{"compound": "YScFe4", "space_group": "F-43m", "system": "(001) biaxial strain, ε = -0.5%", "method": "DFT-PBEsol", "density of electronic states g(E) within roughly 0.2 eV on either side of the Fermi level [states/eV per atom]": 0.805, "spin polarization ratio near the Fermi energy [%]": 11.53, "maximum local spin moment [μB]": 1.624, "elastic strain energy [meV atom⁻¹]": 0.406, "average of the two in-plane principal stresses (tension taken as positive) [GPa]": -0.973}
{"compound": "AlBP2", "space_group": "P3m1", "system": "(0001) biaxial strain, ε = -2%", "method": "DFT-PBEsol", "remark": "doubtful: the gap is so narrow that the bands may be crossed or inverted", "calculated direct gap Eg,dir [eV]": 0.926}
{"compound": "W2MoSi6", "space_group": "C222", "system": "(001) biaxial strain, ε = +1%", "method": "DFT-PBEsol", "remark": "without LO-TO splitting", "top zone-centre optical mode [cm-1]": 421}
{"compound": "VNbC2", "space_group": "P-6m2", "system": "-4.5% equibiaxial strain in (0001), other strain components zero", "method": "DFT-PBE", "magnetization M [μB/atom]": 0.12}